We ran ωB97X-D3(BJ) on the homogeneous gas-phase protolytic reaction between GeH₂I₂ and HI producing GeHI₃ and H₂ and found that its Ge-H distance (reacting bond in the first reactant) is 1.53 Å, its Ge-H Mayer bond order (reacting bond in the first reactant) is 0.93, its Hirshfeld charge on the Ge in the first reactant is 0.26 e, its H-I distance (reacting bond in the second reactant) is 1.61 Å and its H-I Mayer bond order (reacting bond in the second reactant) is 0.99.